crystal; space group; system; theory; shortest Br-Ni interatomic distance [angstrom]; shortest Br-Al interatomic distance [angstrom]; Br–vacancy distance (vacancy on the nearest ideal Al site) [angstrom]
Ni2Al3; P-3m1, no. 164; Br trapped at a vacancy of Al, lowest-energy Al site, Br coordinated by 5 Ni and 3 Al; r2SCAN meta-GGA; 2.36; 2.79; 0.18